DFT results

We ran revPBE on a (112̄0) slab of zinc zirconium oxide ZnZrO₃ (space group R3c, #161) (7.9 Å thick layer) and found that its electron affinity is 2.52 eV.

When a (112̄0) slab of B₂NP (space group R3m, #160) (8.6 Å thick layer) is calculated with SCAN, the electron affinity is 4.49 eV.

When the (11-20) surface of Ga2In3As5 (space group R3m) (4.2 Å film) is calculated with r2SCAN, the electron affinity is 3.56 eV.

When a neutral S-on-Se antisite (site 1 of 2) in a sheet of Hf3S4Se2 (27-atom cell) is calculated with PBEsol (remark: doubtful), the electron affinity is 5.03 eV.

We ran HSE06@PBE on a (100) slab of ordered Hf₀.₅Zr₀.₅O₂ (space group P2₁, #4) (10.1 Å thick layer) and found that its electron affinity is 3.03 eV.

We ran PBEsol on a (112̄0) slab of LiCuHBr (space group R3m, #160) (3.8 Å thick layer) and found that its electron affinity is 2.47 eV.

We ran HSE06@PBE on a two-dimensional structure of zirconium sulfide ZrS₂ (space group P3̄m1, #164) (thickness of 5 layers) and found that its electron affinity is 4.97 eV.

When the (0001) surface of alpha-quartz SiO2 (space group P3221) (9.1 Å film) is calculated with HSE06@PBE, the electron affinity is 4.12 eV. As measured, SiO2 (amorphous) has an electron affinity of 0.9 eV (300 K, approximate).

When a two-dimensional structure of MoSeTe (space group C2/m, #12) (1-layer) is calculated with optB86b-vdW, the electron affinity is 4.03 eV.

When a (112̄0) slab of ordered Sn₀.₂₅Ge₀.₇₅ (space group P3m1, #156) (6.2-Å-thick slab passivated with hydrogen) is calculated with rSCAN, the electron affinity is 3.17 eV.

When the (010) surface of CdZnTe2 (space group Cm) (8.8 Å film) is calculated with HSE06@PBE, the electron affinity is 3.41 eV.

We ran revTPSS on a (101̄0) slab of scandium gallium nitride Sc₂GaN₃ (space group P3̄m1, #164) (8.2 Å thick layer) and found that its electron affinity is 3.37 eV.